Simulation summary

Task: estimate the LDA+U result for BaEuH$_2$Cl$_2$ (space group Imma, orthorhombic).
Answer: maximum local spin moment 6.755 μ_B

Task: estimate the hybrid DFT (HSE06) result for VSnS3Se (space group Ima2).
Answer: maximum local spin moment 1.157 μ_B

Task: estimate the r2SCAN+D3(BJ)-ATM result for V$_2$Ti$_2$O$_7$ (space group C2/m, monoclinic).
Answer: maximum local spin moment 1.628 μ_B

Task: estimate the hybrid DFT (HSE06) result for Na3Ce2C4O12F (space group P63/mmc).
Answer: maximum local spin moment 0.941 μ_B

Q: What does HSEsol give for Ra$_2$LaOsO$_6$ (space group Fm$\bar{3}$m, cubic) (remark: not the ground state)?
A: The maximum local spin moment is 1.684 μ_B.

Task: estimate the DFT (r2SCAN) result for Te substituting for Br in K2PtBr4 (space group P4/mmm) (1 in 16) (remark: doubtful: the result may have an error that comes from the set-up or the analysis).
Answer: maximum local spin moment 0.335 μ_B

Task: estimate the DFT-PBEsol result for Ba$_3$Gd$_4$O$_9$ (space group R3, rhombohedral).
Answer: maximum local spin moment 6.839 μ_B

Task: estimate the DFT (r2SCAN) result for melilite-type Sr$_2$MnGe$_2$OS$_6$ (remark: not the ground state).
Answer: maximum local spin moment 4.336 μ_B